Computed values

| Formula | Symmetry | System | Theory | Remark | Result |
|---|---|---|---|---|---|
| Ca4P2S(201) slab | No. 65 | - | RPBE | - | RPBE ΔE_ads(*N) 0.74 eV |
| Hf2Sc3B4N3(10-18) slab | No. 194 | - | r2SCAN | - | work function 3.74 eV |
| Ca3C3Se(11-22) slab | No. 187 | - | r2SCAN | - | surface energy 0.93 J/m^2 |
| TaSc3C3 | No. 160 | - | r2SCAN+rVV10 | the magnetic order is undecided | maximum local moment m_max 0.08 μB; magnetic polarization J 0.05 T; magnitude of the spin polarisation of the Fermi-level density of states 29 % |
| Al3LaCaS7 | No. 4 | - | PBEsol, at the ground state's structure | - | Ce(III) 5d level depth below EC (est.) 0.65 eV |
| GaNaGe | No. 129 | - | r2SCAN+rVV10 | - | density 4.34 g/cm3; E_hull (compound itself excluded from the hull) 38 meV atom⁻¹; cohesive energy 2.93 eV/atom; DOS at the Fermi level 0.16 per eV per atom |
| calcium fluoroberyllate (CaBeF4) | No. 141 | - | HSE06 | - | calculated minimum vertical gap between the valence and conduction bands 10.37 eV |
| VAl38N39 | No. 8 | neutral nitrogen vacancy defect (Va(N)), N-rich | r2SCAN | - | energy of formation 4.69 eV |
| CdCu2Si3Se8 | No. 82 | - | r2SCAN | - | calculated minimum vertical gap between the valence and conduction bands 1.35 eV |
| Pb2SrS3 | No. 71 | - | r2SCAN+rVV10 | - | density 6.22 g/cm3; E_hull (compound itself excluded from the hull) 9 meV atom⁻¹; cohesive energy 4.17 eV/atom |
| CuLiSiS3 | No. 9 | - | r2SCAN+rVV10 | - | atomic volume 18.1 Å3/atom |
| Nb3MoTe6OF23 | P1 | - | r2SCAN+rVV10 | - | atomic volume 17.7 Å3/atom |
| V3TiO4 | No. 115 | - | r2SCAN | the magnetic order is undecided | maximum local moment m_max 1.94 μB; magnetic polarization J 0.00 T; magnitude of the spin polarisation of the Fermi-level density of states 0.00 % |
| Cu2CdSiS4 | I-42m | - | r2SCAN+rVV10 | - | formation energy -0.65 eV/atom |
| BeMg15O16 | No. 8 | - | r2SCAN0 | - | calculated energy gap 7.82 eV |
| Zr4Mn3Fe3Ni2 | P63/mmc | - | r2SCAN | - | formation energy -0.20 eV/atom |
| Cd2SbBr2 | No. 14 | - | HSE06 | - | calculated energy gap 1.52 eV |
| Cd3MgTe4(102) slab | No. 121 | - | r2SCAN+rVV10 | - | ionization energy 5.67 eV |
| Nb12K4O19 | No. 139 | - | r2SCAN | - | formation energy -2.46 eV/atom |
| Al2Li4SbTe2I3 | No. 115 | iodine vacancy defect (Vac(I)) | a hydrogen-like model (on r2SCAN+rVV10's band mass) | a hydrogen-like estimate | EC − ED (DD-RSH-CAM) 0.11 eV; DD-RSH-CAM energy separation between the deepest anion vacancy level and the nearer band edge 0.11 eV |
| Zr4Sr23LiO32 | No. 8 | - | PBE0 | - | calculated energy gap 0.00 eV |
| LaAgCs2Cl6 | No. 225 | - | r2SCAN+rVV10 | - | atomic volume 32.2 Å3/atom |
| In8Cd3HgSe16 | No. 81 | - | DD-r2SCANH with spin-orbit coupling | - | calculated energy gap 1.90 eV |
| TiSeS | No. 11 | - | r2SCAN+rVV10 | - | formation energy -1.41 eV/atom |